DFT results

Task: estimate the DFT-PBE result for In2AlGaN2As2 (Pmm2) (2 + 2 superlattice).
Answer: mean distance from Al to its 2 nearest neighbours 1.965 Å